compound, space group, case, theory, remark, result
NaTh3 (111), "Pm-3m, no. 221", 5.7 Å thin film, r²SCAN, -, N(E) within ~0.2 eV of EF 1.535 states/eV per atom
Co2InSb, P21, "(100) surface, 4.9 Å film", GGA-PBEsol, -, N(E) within ~0.2 eV of EF 1.147 states/eV per atom; spin polarization P close to the Fermi level -37.72 %; maximum spin magnetic moment on a single atom 1.250 μ_B
Ti2CrN3 (010), "Immm, no. 71", 8.4 Å thin film, GGA-PBE, -, N(E) within ~0.2 eV of EF 0.359 states/eV per atom; spin polarization P close to the Fermi level -23.75 %; maximum spin magnetic moment on a single atom 2.439 μ_B
TiSSe, "P3m1, no. 156", "free-standing 2D crystal, 1 ML", DFT-LDA, -, N(E) within ~0.2 eV of EF 0.275 states/eV per atom
ordered Hf0.5Zr0.5H2 (010), "C2/m, no. 12", 5.3 Å thin film, r²SCAN, -, N(E) within ~0.2 eV of EF 0.311 states/eV per atom
B2 MgAg, -, -, PBEsol+D3, -, N(E) within ~0.2 eV of EF 0.279 states/eV per atom; ⟨vF⟩ 12.71 10⁵ m/s
Si2CGe, R3m, -, GGA-PBEsol, -, N(E) within ~0.2 eV of EF 0.226 states/eV per atom; ⟨vF⟩ 6.886 10⁵ m/s
NbMo (100), "Cmmm, no. 65", 12.8 Å thin film, GGA-PBEsol, -, N(E) within ~0.2 eV of EF 0.958 states/eV per atom
fcc copper (001), -, 3.6 Å thin film, BLYP, -, N(E) within ~0.2 eV of EF 0.319 states/eV per atom
δ-WN, P-6m2, -, GGA-PBEsol, -, N(E) within ~0.2 eV of EF 0.491 states/eV per atom; ⟨vF⟩ 7.334 10⁵ m/s
Co3Al4, "C2/m, no. 12", -, GGA-PBE, -, N(E) within ~0.2 eV of EF 0.891 states/eV per atom
Ta2WMo2 (010), "Fmmm, no. 69", 4.6 Å thin film, GGA-PBEsol, -, N(E) within ~0.2 eV of EF 1.235 states/eV per atom
ordered PdGe0.5Si0.5, "P21, no. 4", -, RPBE, -, N(E) within ~0.2 eV of EF 0.303 states/eV per atom
ScVSi4, "F222, no. 22", -, GGA-PBE, -, N(E) within ~0.2 eV of EF 0.436 states/eV per atom
ordered TiSi0.5Ge0.5 (11-20), "P-6m2, no. 187", 7.0 Å thin film, SCAN, -, N(E) within ~0.2 eV of EF 0.971 states/eV per atom
ordered BaGe0.5Si0.5, -, "thin (010)-oriented layer, thickness t ≈ 8 Å (ordered-cell indices)", GGA-PBE, -, N(E) within ~0.2 eV of EF 0.865 states/eV per atom
ordered PtGe0.5Si0.5 (100), "Pmma, no. 51", 9.9 Å thin film, GGA-PBE, -, N(E) within ~0.2 eV of EF 0.184 states/eV per atom
Fe2Ni, P-3m1, "(0001) surface, 12.3 Å film", GGA-PBE, -, N(E) within ~0.2 eV of EF 1.206 states/eV per atom; spin polarization P close to the Fermi level -72.81 %; maximum spin magnetic moment on a single atom 3.009 μ_B
ordered Zr0.5Ti0.5Si (100), "Pmn21, no. 31", 9.3 Å thin film, RPBE, -, N(E) within ~0.2 eV of EF 0.496 states/eV per atom
BeAlB, -, "thin (110)-oriented layer, about 9 Å thick, with thallium in place of the outermost aluminum", WC, doubtful, N(E) within ~0.2 eV of EF 0.333 states/eV per atom
PtNiGe (100), "Pmmn, no. 59", 9.8 Å thin film, r²SCAN, -, N(E) within ~0.2 eV of EF 0.503 states/eV per atom
ReWS4, "Pm, no. 6", "free-standing 2D crystal, 2L", DFT-LDA, -, N(E) within ~0.2 eV of EF 0.458 states/eV per atom
LaIrSi3 (100), "I4mm, no. 107", 8.6 Å thin film, vdW-DF2, -, N(E) within ~0.2 eV of EF 0.459 states/eV per atom
hcp Sr, P63/mmc, "(10-10) surface, 3.6 Å film", GGA-PBEsol, -, N(E) within ~0.2 eV of EF 1.665 states/eV per atom
CoFe, Cmmm, "(010) surface, 8.1 Å film", GGA-PBE, -, N(E) within ~0.2 eV of EF 0.961 states/eV per atom; spin polarization P close to the Fermi level -69.66 %; maximum spin magnetic moment on a single atom 2.854 μ_B
cuprostibite (dicopper antimonide), -, "(100)-oriented surface, 4.0 Å thin film", revPBE, -, N(E) within ~0.2 eV of EF 0.825 states/eV per atom
Nb3W2Mo (11-20), "P3m1, no. 156", 4.6 Å thin film, DFT-LDA, -, N(E) within ~0.2 eV of EF 1.230 states/eV per atom
S-phase MgCuAl2 (001), -, 14.1 Å thin film, DFT-LDA, -, N(E) within ~0.2 eV of EF 0.379 states/eV per atom
thorium digermanide (100), "Cmmm, no. 65", 4.0 Å thin film, r²SCAN, -, N(E) within ~0.2 eV of EF 0.948 states/eV per atom
Hf3S4 (001), "C2/m, no. 12", 5.6 Å thin film, GGA-PBE, -, N(E) within ~0.2 eV of EF 0.353 states/eV per atom
HfZrNiP, P21/m, "(010) surface, 3.6 Å film", GGA-PBE, -, N(E) within ~0.2 eV of EF 1.169 states/eV per atom
lutetium (0001), "P63/mmc, no. 194", 13.7 Å thin film, GGA-PBE, -, N(E) within ~0.2 eV of EF 2.305 states/eV per atom